Computed values

TiNb2Ge2 in P4/mbm, (100) surface, 10.1 Å film
functional: r²SCAN
work function: 4.1 eV

Ba2Pd4InSn3 in P-4m2, neutral Pd vacancy (site 2 of 3), 30-atom cell, from the pure elements
functional: HSE06
remark: doubtful: it includes the strain energy of another functional's geometry
formation energy: 1.5 eV

SrAg5Se4 in #71
functional: r²SCAN
lattice constant a: 4.242 Å
lattice constant b: 7.865 Å
lattice constant c: 14.48 Å
density: 6.481 g/cm³
mean distance to the nearest neighbour: 2.710 Å
shortest distance between two atoms: 2.653 Å

FeNi6Ge in #123, Co(Fe) center, 1 out of 4
functional: r²SCAN
substitution energy: 0.7 eV

Sc2In3 in P4/m, (100) surface, 10.6 Å film
functional: PBEsol
density of states within about 0.2 eV of the Fermi level: 0.944 states/eV per atom

TiNbAlC in #164, Hf(Ti) center, 25% Hf-doped
functional: r²SCAN
density of states within about 0.4 eV of the Fermi level: 0.329 states/eV per atom

Sc4SiPS2, slab cut parallel to the (100) plane, ≈10 Å thick, Sc → Lu substitution at the outermost Sc sites
functional: PBEsol
work function: 3.6 eV

AgZnInSe3 in #8, (010) facet, 6.2 Å thick film
functional: HSE06
calculated band gap: 2.1 eV